Simulation summary

hydrogen-occupied oxygen vacancy (one H) in a-In-Ga-Zn-O, metal atomic ratio In:Ga:Zn = 1:2:1, q = +1, H–Ga = 1.60 Å, nearest O at 2.73 Å from H by r2SCAN (remark: a learned potential made the glass; this method's wavenumbers just missed their lab check) -> maximum harmonic vibrational wavenumber of H 1734 cm^-1, H Bader charge -0.45 e
tetragonal (P42/nmc) HfO2 with N on 3.12% of the anion sites and compensating vacancies on 1.56% of the O sites, clamped to the polar phase's (111) plane at -2% biaxial strain, in its own lowest orientation, Hf32O61N2 cell by PBEsol (remark: not checked against measurements; the tetragonal cell is distorted, and is tetragonal only on average) -> mean electronic dielectric constant 5.19
GaN (gallium mononitride), defect pair of interstitial nitrogen and aluminum substituting for gallium (N_i–Al_Ga), charge -1, C1 symmetry, local vibrational mode: the 5th highest of 8, in a phonon gap by r2SCAN -> modal KE fraction (N neighbor, 1.49 Å from defect N) 0.24, proportion of the vibrational mode's kinetic energy localised on the aluminum of the defect 0.19, proportion of the vibrational mode's kinetic energy localised on the nitrogen of the defect 0.16, fractional contribution of a nearby gallium atom to the kinetic energy of the mode (greater of 2 such contributions) 0.09, normalised kinetic energy distribution (KED) weight of the Ga atom contributing less to the mode out of 2 nearby 0.07, fraction of the mode's kinetic energy on an N atom 1.93 Å from the defect's Al (larger fraction of 2 such atoms) 0.04
Si-terminated PtSi(011) bearing a CHC adlayer (axes b < a < c), simulation cell of 1.58 nm² in the surface plane by RPBE//rev-vdW-DF2 (remark: not checked against measurements) -> average formation energy per adsorbed species at 0.6 per square nanometre, relative to CH4 and H2 in the gas phase 3.81 eV, average formation energy per adsorbed species at 2.5 per square nanometre, relative to CH4 and H2 in the gas phase 3.82 eV, average formation energy per adsorbed species at 5.1 per square nanometre, relative to CH4 and H2 in the gas phase 3.84 eV, average formation energy per adsorbed species at 6.3 per square nanometre, relative to CH4 and H2 in the gas phase 4.15 eV
AlN(0001), with NH2 on three in four of the top Al atoms and NH3 on the rest, reaction N-H* + Ru(EtCp)(dmpd) → N-Ru(dmpd)* + EtCpH (Ru(EtCp)(dmpd) = (2,4-dimethylpentadienyl)(ethylcyclopentadienyl)ruthenium), 1.00 nm² cell, gas at 10 Pa by transition-state theory on ωB97M-V//r2SCAN+rVV10 (remark: r2SCAN+rVV10 missed its lab check on sticking probabilities; an upper limit; crowded by its periodic images; the polar slab has an unscreened field; with estimated vibrations) -> log10 of the net turnover frequency in s⁻¹ at 150 °C, neglecting competing reactions -34.4, log10 of the net turnover frequency in s⁻¹ at 250 °C, neglecting competing reactions -28.1, log10 of the net turnover frequency in s⁻¹ at 350 °C, neglecting competing reactions -23.7, log10 of the net turnover frequency in s⁻¹ at 450 °C, neglecting competing reactions -20.6
Zr(NMe2)4 adsorbed on α-quartz SiO2(0001) with 9.7 geminal silanols per nm², molecular adsorbate, areal density 0.70 nm⁻² by rev-vdW-DF2//r2SCAN+rVV10 (remark: the same calculation in r2SCAN+rVV10 missed its lab check; at best metastable, as a reacted form is lower in r2SCAN+rVV10) -> adsorption energy, negative when adsorption is favourable -0.60 eV
gas-phase dissociation of the weakly bound complex C2H5Cl⁻ into CH3CHCl and H⁻, parent molecule: chloroethane by ωB97M-V//ωB97X-D3(BJ) (remark: not checked against measurements) -> dissociation energy at 0 K 3.51 eV
cleavage of the MoBr2(CO)2–CO bond in gas-phase MoBr2(CO)3 by r2SCAN-D4//ωB97X-D3(BJ) (remark: not checked against measurements; a ground state's spin is unsure) -> ΔE_diss(0 K) 1.13 eV